DFT results

HfO2 (Pca21), N on O's site next to interstitial H, in its lowest form at each charge by DD-r2SCAN (remark: not checked against measurements) => relaxation volume (charge +2, Fermi level at the valence band top) 6.5 Å³, relaxation volume (charge +2, Fermi level at the conduction band bottom) 10.1 Å³, slope of the formation energy with tensile biaxial strain in the (001) plane (charge +2, Fermi level at the valence band top) -98 meV/%, slope of the formation energy with tensile strain under uniaxial stress along [100] (charge +2, Fermi level at the valence band top) -24 meV/%
HfZrO4 (Pc), vacancy of O next to a vacancy of O, an ordered alloy, in its lowest form at each charge by r²SCAN (remark: the pair may not be bound; not checked against measurements) => relaxation volume (charge +4, Fermi level at the valence band top) -0.1 Å³, relaxation volume (charge +4, Fermi level at the conduction band bottom) 8.2 Å³, slope of the formation energy with tensile biaxial strain in the (001) plane (charge +4, Fermi level at the valence band top) 35 meV/%, slope of the formation energy with tensile strain under uniaxial stress along [100] (charge +4, Fermi level at the valence band top) 19 meV/%
CoSi2 (Fm-3m), interstitial Al by r²SCAN => relaxation volume (192-site supercell) 9.3 Å³, distance from the defect atom to the nearest Si atom 2.47 Å, Bader charge of the Al defect atom 2.38 e
cubic Sc$_2$O$_3$, vacancy-fluorine pair ($\mathrm{v_{O}}$–$\mathrm{F_{O}}$), ground-state structure at each charge state q by DD-r2SCAN (remark: not checked against measurements) => relaxation volume (charge +1, Fermi level at the valence band top) 1.0 Å³, relaxation volume (charge +1, Fermi level at the conduction band bottom) 2.3 Å³, slope of the formation energy with tensile biaxial strain in the (001) plane (charge +1, Fermi level at the valence band top, minimum over orientations) -24 meV/%, slope of the formation energy with tensile biaxial strain in the (001) plane (charge +1, Fermi level at the valence band top, maximum over orientations) 4 meV/%, slope of the formation energy with tensile strain under uniaxial stress along [110] (charge +1, Fermi level at the valence band top, minimum over orientations) -20 meV/%, slope of the formation energy with tensile strain under uniaxial stress along [110] (charge +1, Fermi level at the valence band top, maximum over orientations) 5 meV/%
4H-SiC, missing silicon atom, ground-state structure at each charge state q by r²SCAN (remark: not checked against measurements) => relaxation volume (charge -2, Fermi level at the valence band top) 3.5 Å³, relaxation volume (charge -2, Fermi level at the conduction band bottom) 2.8 Å³, slope of the formation energy with tensile biaxial strain in the (001) plane (charge -2, Fermi level at the valence band top) 18 meV/%, slope of the formation energy with tensile strain under uniaxial stress along [100] (charge -2, Fermi level at the valence band top) 7 meV/%
beta-Si$_3$N$_4$ (P6$_3$/m, no. 176), oxygen-oxygen pair ($\mathrm{O_{i}}$–$\mathrm{O_{N}}$), ground-state structure at each charge state q by DD-r2SCAN (remark: not checked against measurements) => relaxation volume (charge -1, Fermi level at the valence band top) 1.8 Å³, relaxation volume (charge -1, Fermi level at the conduction band bottom) -0.4 Å³, slope of the formation energy with tensile biaxial strain in the (001) plane (charge -1, Fermi level at the valence band top) -98 meV/%, slope of the formation energy with tensile strain under uniaxial stress along [100] (charge -1, Fermi level at the valence band top, minimum over orientations) -136 meV/%, slope of the formation energy with tensile strain under uniaxial stress along [100] (charge -1, Fermi level at the valence band top, maximum over orientations) 59 meV/%
cubic Y$_2$O$_3$ (Ia-3, no. 206), vacancy-fluorine pair ($\mathrm{v_{O}}$–$\mathrm{F_{O}}$), in the most stable geometry along its diffusion pathway by HSE (remark: a rival form or path lies close; not checked against measurements) => relaxation volume (charge +1, Fermi level at the valence band top) 2.8 Å³, relaxation volume (charge +1, Fermi level at the conduction band bottom) 7.4 Å³
diamond cubic Si (Fd-3m, no. 227), indium-gallium pair ($\mathrm{In_{Si}}$–$\mathrm{Ga_{Si}}$), ground-state structure at each charge state q by HSE => relaxation volume (charge -1, Fermi level at the valence band top) 15.0 Å³, relaxation volume (charge -1, Fermi level at the conduction band bottom) 17.8 Å³, slope of the formation energy with tensile biaxial strain in the (001) plane (charge -1, Fermi level at the valence band top) -115 meV/%, slope of the formation energy with tensile strain under uniaxial stress along [110] (charge -1, Fermi level at the valence band top, minimum over orientations) -81 meV/%, slope of the formation energy with tensile strain under uniaxial stress along [110] (charge -1, Fermi level at the valence band top, maximum over orientations) -26 meV/%
IrAl (Pm-3m, no. 221), aluminum self-interstitial by r²SCAN (remark: a host atom left its site as it relaxed; another form may be the real one) => relaxation volume (216-site supercell) 27.7 Å³, distance from the defect atom to the nearest Al atom 2.21 Å
θ-Al2O3 (C2/m), F on O's site, in its lowest form at each charge by DD-r2SCAN (remark: not checked against measurements) => relaxation volume (charge +1, Fermi level at the valence band top) 1.3 Å³, relaxation volume (charge +1, Fermi level at the conduction band bottom) 8.5 Å³, slope of the formation energy with tensile biaxial strain in the (001) plane (charge +1, Fermi level at the valence band top) -26 meV/%, slope of the formation energy with tensile strain under uniaxial stress along [100] (charge +1, Fermi level at the valence band top) 9 meV/%
Au (Fm-3m, no. 225), iridium replacing gold at the intrinsic stacking fault on the (111) plane by r2SCAN (VASP) => relaxation volume (far from the fault) -3.8 Å³
argutite (GeO$_2$), cobalt atom occupying a germanium lattice site, ground-state structure at each charge state q by DD-r2SCAN (remark: not checked against measurements) => relaxation volume (charge -2, Fermi level at the valence band top) 7.5 Å³, relaxation volume (charge -2, Fermi level at the conduction band bottom) -9.2 Å³
wurtzite GaN, hydrogen-germanium pair ($\mathrm{H_{i}}$–$\mathrm{Ge_{Ga}}$), ground-state structure at each charge state q by r²SCAN (remark: not checked against measurements) => relaxation volume (charge 0) 2.1 Å³, slope of the formation energy with tensile biaxial strain in the (001) plane (charge 0) -7 meV/%, slope of the formation energy with tensile strain under uniaxial stress along [100] (charge 0, minimum over orientations) -18 meV/%, slope of the formation energy with tensile strain under uniaxial stress along [100] (charge 0, maximum over orientations) 6 meV/%
wurtzite AlN (P6$_3$mc, no. 186), phosphorus atom occupying an aluminum lattice site, ground-state structure at each charge state q by DD-r2SCAN (remark: not checked against measurements) => relaxation volume (charge 0) 3.6 Å³, slope of the formation energy with tensile biaxial strain in the (001) plane (charge 0) 101 meV/%, slope of the formation energy with tensile strain under uniaxial stress along [100] (charge 0) 36 meV/%
bixbyite In2O3 (Ia-3), interstitial Cu, in the lowest form on its migration path by HSE (remark: a rival form or path lies close; not checked against measurements) => relaxation volume (charge +2, Fermi level at the valence band top) 8.1 Å³, relaxation volume (charge +2, Fermi level at the conduction band bottom) 20.0 Å³
IrSi (Pnma, no. 62), carbon trapped by the silicon vacancy, C coordinated by 4 Ir by r²SCAN (remark: rough, from a coarse k-mesh) => relaxation volume -2.8 Å³
ZrSiO4 (I41/amd), Al on Si's site, in its lowest form at each charge by DD-r2SCAN (remark: not checked against measurements) => relaxation volume (charge -1, Fermi level at the valence band top) 5.0 Å³, relaxation volume (charge -1, Fermi level at the conduction band bottom) 0.7 Å³, slope of the formation energy with tensile biaxial strain in the (001) plane (charge -1, Fermi level at the valence band top) -30 meV/%, slope of the formation energy with tensile strain under uniaxial stress along [100] (charge -1, Fermi level at the valence band top) -14 meV/%
B2 NiAl, lithium atom occupying a nickel lattice site by r²SCAN (remark: not checked against measurements) => relaxation volume 2.6 Å³, slope of the formation energy with tensile biaxial strain in the (001) plane -21 meV/%, slope of the formation energy with tensile strain under uniaxial stress along [100] -6 meV/%
InGaZnO$_4$ (P2/m, no. 10), silicon-nitrogen pair ($\mathrm{Si_{Ga}}$–$\mathrm{N_{O}}$), ordered cation distribution, stable (not metastable) configuration for each charge state by HSE (remark: not checked against measurements) => relaxation volume (charge +1, Fermi level at the valence band top) 0.2 Å³, relaxation volume (charge +1, Fermi level at the conduction band bottom) 3.8 Å³
anatase TiO2 (I41/amd), Co on Ti's site, in its lowest form at each charge by DD-r2SCAN (remark: not checked against measurements) => relaxation volume (charge -2, Fermi level at the valence band top) 3.8 Å³, relaxation volume (charge -2, Fermi level at the conduction band bottom) 4.3 Å³
Al (Fm-3m), Sn on Al's site by GGA-PBEsol (remark: this method missed its lab check) => relaxation volume 11.1 Å³, slope of the formation energy with tensile biaxial strain in the (111) plane -64 meV/%, slope of the formation energy with tensile strain under uniaxial stress along [100] -17 meV/%
hafnon (HfSiO$_4$), germanium atom occupying a hafnium lattice site, ground-state structure at each charge state q by DD-r2SCAN (remark: not checked against measurements) => relaxation volume (charge +1, Fermi level at the valence band top) -7.6 Å³, relaxation volume (charge +1, Fermi level at the conduction band bottom) -3.7 Å³
α-Ti (P63/mmc), Ag on Ti's site next to a vacancy of Ti, in the lowest form on its migration path by RPBE (remark: a rival form or path lies close; the same calculation in PBEsol missed its lab check) => relaxation volume -6.4 Å³
rutile SnO2 (P42/mnm), Mg on Sn's site, in its lowest form at each charge by DD-r2SCAN (remark: not checked against measurements) => relaxation volume (charge -1, Fermi level at the valence band top) 1.9 Å³, relaxation volume (charge -1, Fermi level at the conduction band bottom) -6.7 Å³